Q: What does MACE-MPA-0 (machine-learned potential) give for ordered Ba0.5Ca0.5Mg2P2 in P2/m (+1% isotropic strain within the (100) plane)?
A: The volume per atom is 24 A^3/atom.

Q: What does DFT (PBEsol) give for iridium diphosphide in P21/c?
A: The average nearest-neighbor distance at the 4-coordinate P site is 2.329 Å.

Task: estimate the DFT (PBE) result for CuMg3O4 in P2/m.
Answer: volume per atom 10 A^3/atom

Task: estimate the DFT (PBE) result for ordered PbZr0.5Ti0.5O3 in P4/mmm.
Answer: calculated band gap 1.7 eV